Calculations on Sb2O3 (space group P63mc) (at 4 GPa) with r2SCAN yield a direction-averaged hole mass m_h (harmonic mean) of 0.925 m_0.